Calculated properties

At the r2SCAN+SOC level, Mo3Cu (P2/m) (on the lattice of Mo3Ag) shows a density of electronic states g(E) within roughly 0.2 eV on either side of the Fermi level of 0.745 states/eV per atom and a mean carrier speed at the Fermi energy of 3.718 10⁵ m/s.

At the LDA level, CuPt-type AgPd shows a density of electronic states g(E) within roughly 0.2 eV on either side of the Fermi level of 0.490 states/eV per atom, a mean carrier speed at the Fermi energy of 6.430 10⁵ m/s, an isotropically averaged Drude plasma energy of 6.288 eV, a Drude ħω_p (ab-plane component) of 6.548 eV, an intraband plasma energy for polarisation parallel to the c axis of 5.732 eV and a product of resistivity and electron mean free path, averaged over directions of 9.075 10⁻¹⁶ Ω m².

According to r2SCAN+rVV10, AlGaZn (F-43m) has a density of electronic states g(E) within roughly 0.2 eV on either side of the Fermi level of 0.278 states/eV per atom and a mean carrier speed at the Fermi energy of 11.89 10⁵ m/s.

At the GGA-PBEsol level, ZnIr3W2 (P4/mmm) shows a density of electronic states g(E) within roughly 0.2 eV on either side of the Fermi level of 0.469 states/eV per atom, a Hill shear modulus of 161.6 GPa, a VRH Young's modulus of 410.9 GPa, a c11 of 598.4 GPa, a c12 of 121.5 GPa and a c13 of 214.1 GPa.

According to rSCAN, IrRhMo2 (Pmmm) (remark: doubtful) has a density of electronic states g(E) within roughly 0.2 eV on either side of the Fermi level of 0.458 states/eV per atom.

According to r²SCAN, PbSi4C (Imm2) (-3.6% uniaxial strain parallel to [010]) has a density of electronic states g(E) within roughly 0.2 eV on either side of the Fermi level of 0.246 states/eV per atom, an energy difference ΔE with respect to the unstrained lattice of 11.63 meV/atom and a σ (uniaxial, tension positive) of -5.614 GPa.

According to LDA (VWN), Ru3W (P6_3/mmc) has a density of electronic states g(E) within roughly 0.2 eV on either side of the Fermi level of 0.992 states/eV per atom.

At the HSE06 level, Y4SbS3 (Cmmm) shows a density of electronic states g(E) within roughly 0.2 eV on either side of the Fermi level of 0.331 states/eV per atom, a Hill shear modulus of 52.14 GPa, a VRH Young's modulus of 130.5 GPa, a Poisson's ratio (Voigt–Reuss–Hill average) of 0.251, a polycrystalline P-wave velocity of 5.510 km s⁻¹ and a v_t (polycrystal) of 3.176 km s⁻¹.